Simulation summary

With r²SCAN+rVV10, we obtain for N2O adsorbed on hydroxylated monoclinic HfO2(-111), with 2.3 terminal OH, 2.3 bridging OH and 2.3 H2O per nm² (coverage 0.76 per nm², intact) (remark: not checked against measurements) a ΔE_ads (negative means binding) of -0.52 eV.
With HSE06-D3//r²SCAN+rVV10, we obtain for NiCp2 adsorbed on amorphous SiO2 with 4.1 OH per nm² (coverage 0.69 per nm², intact) (remark: the same calculation in r2SCAN+rVV10 missed its lab check; one small patch, and a learned potential made the glass; the surface is metastable, as it has a lower form) a ΔE_ads (negative means binding) of -0.94 eV.
Calculations on Ru(acac)3 adsorbed on Ru(0001) precovered with 0.6 acac per nm² (1.59 nm² cell, acac: acetylacetonate) with rev-vdW-DF2 (remark: this method missed its lab check on clean surfaces) yield a binding energy to the surface (negative if bound) of -3.18 eV and a change in adsorbate binding energy from the clean surface (positive = weakened, negative = strengthened) of -0.02 eV.
With rev-vdW-DF2, we obtain for hexafluoroacetylacetone (enol) adsorbed on bare Rh(111) (coverage 1.01 per nm², intact) (remark: the same calculation in r2SCAN+rVV10 missed its lab check) a ΔE_ads (negative means binding) of -1.89 eV.
With vdW-DF2, we obtain for SiH3 on the 0.25 ML fcc-O (2×2) precovered Ir(111) surface (coverage 0.98 per nm², intact) (remark: not checked against measurements; at best metastable, as a reacted form is lower in r2SCAN+rVV10) a ΔE_ads (negative means binding) of -2.32 eV.
With rev-vdW-DF2, we obtain for N2 on the (110) surface of molybdenum precovered with 23.2 boron atoms per nm² (1.12 nm² cell) (remark: this method missed its lab check on clean surfaces) a binding energy to the surface (negative if bound) of -0.51 eV and a change in adsorbate binding energy from the clean surface (positive = weakened, negative = strengthened) of 1.10 eV.
With ωB97M-V//r²SCAN+rVV10, we obtain for HF adsorbed on Si(100)-(2×1), with one Br on each dimer atom (coverage 0.85 per nm², intact) (remark: not checked against measurements) a ΔE_ads (negative means binding) of -0.25 eV.
Calculations on SiCl2 on an amorphous Al2O3 film surface with [OH] = 7.2 nm⁻² (coverage 0.90 per nm², intact) with ωB97M-V//r²SCAN+rVV10 (remark: not checked against measurements; one small patch, and a learned potential made the glass; the surface is metastable, as it has a lower form; at best metastable, as a reacted form is lower in r2SCAN+rVV10; a bond of the surface opens) yield a ΔE_ads (negative means binding) of -1.94 eV.
With RPA@PBEsol//r²SCAN+rVV10, we obtain for SiH4 on GaN(0001) terminated by a 3:1 mix of NH2 and NH3 on the top Ga atoms (coverage 0.95 per nm², intact) (remark: not checked against measurements; the slab has an unscreened polarization field) a ΔE_ads (negative means binding) of -0.14 eV.
Calculations on SiMe4 adsorbed on bare anatase TiO2(101) (coverage 0.86 per nm², intact) with rev-vdW-DF2//r²SCAN+rVV10 (remark: not checked against measurements) yield a ΔE_ads (negative means binding) of -0.51 eV.
With r²SCAN+rVV10, we obtain for HCOOH adsorbed on β-Si3N4(0001) with 6.0 OH and 6.0 NH per nm² (coverage 0.67 per nm², intact) (remark: not checked against measurements; the surface is metastable, as it has a lower form) a ΔE_ads (negative means binding) of -0.73 eV.